Calculated properties

LDA gives Sn₂Ni₂SrBa (space group No. 11) (2/2 SL) a calculated band gap of 0.00 eV.